SnPt3S2Se6, two-dimensional structure; DFT (LDA) (remark: doubtful); CBM depth below vacuum: 4.90 eV
trigonal AlB3P2As2(11-20) slab (space group P3m1), thickness t = 5.1 Å; v2-sregTM; CBM depth below vacuum: 5.36 eV
cristobalite-type germanium(IV) oxide(101) slab (space group P4_12_12), thickness t = 12.3 Å; DFT-PBEsol; CBM depth below vacuum: 5.32 eV
monoclinic Y2O3 (space group C2/m), (001) surface, 22.5 Å film; hybrid DFT (HSE06); CBM depth below vacuum: 1.28 eV; vs experiment: Y2O3 (Ia-3): electron affinity 1.84 eV
AgAlO2 (space group P63/mmc), (10-10) surface, 12.5 Å film; SG4; CBM depth below vacuum: 3.90 eV
monoclinic Hf2SnS5Se (space group Cm), two-dimensional structure, layer count 2; HSE06+D3(BJ) (remark: doubtful); CBM depth below vacuum: 5.40 eV
hexagonal CaZnOS (calcium zinc oxysulfide) (space group P6_3mc), (11-20)-oriented surface, thickness t = 3.7 Å; HSEsol; CBM depth below vacuum: 2.05 eV
KTlCl2 (space group R3m), (11-20) surface, 10.8 Å film; mBEEF; CBM depth below vacuum: 1.83 eV
monoclinic Ga2S2Te(010) slab (space group Cc), thickness t = 6.9 Å; DFT-PBEsol; CBM depth below vacuum: 4.48 eV
monoclinic BaCuBSe3(001) slab (space group C2/m), thickness t = 14.1 Å; vdW-DF; CBM depth below vacuum: 3.17 eV
orthorhombic Ca2MgPAs(100) slab (space group Cmc2_1), thickness t = 8.4 Å; DFT (r2SCAN); CBM depth below vacuum: 2.83 eV
trigonal InGaNAs(11-20) slab (space group P3m1), thickness t = 5.6 Å; DFT (r2SCAN); CBM depth below vacuum: 4.62 eV
TeAsCl, two-dimensional structure; WC (remark: doubtful); CBM depth below vacuum: 4.97 eV
CsMgI3 (space group P63/mmc), (10-10) surface, 21.1 Å film; DFT (LDA); CBM depth below vacuum: 2.32 eV
rhombohedral Mg2SeTe(11-20) slab (space group R3m), thickness t = 6.6 Å; DFT (LDA); CBM depth below vacuum: 3.63 eV
CoS2O6F2 (space group P-3), sheet, 2 layers; SOGGA; CBM depth below vacuum: 5.46 eV